{"compound": "C12H11N2O8V", "space_group": "#11", "method": "r2SCAN + SOC", "valence spin splitting [meV]": 0.00, "valence spin splitting coefficient α [eV Å]": 0.00, "conduction spin splitting [meV]": 0.00, "conduction spin splitting coefficient α [eV Å]": 0.00}
{"compound": "Ca2LaNbO6", "space_group": "#14", "method": "r2SCAN + SOC", "valence spin splitting [meV]": 0.00, "valence spin splitting coefficient α [eV Å]": 0.00, "conduction spin splitting [meV]": 0.00, "conduction spin splitting coefficient α [eV Å]": 0.00}
{"compound": "Na2ZnAsH", "space_group": "#11", "method": "r2SCAN + SOC", "valence spin splitting [meV]": 0.00, "valence spin splitting coefficient α [eV Å]": 0.00, "conduction spin splitting [meV]": 0.00, "conduction spin splitting coefficient α [eV Å]": 0.00}
{"compound": "calcium cyanate", "space_group": "#161", "method": "r2SCAN + SOC", "valence spin splitting [meV]": 0.00, "conduction spin splitting [meV]": 0.00}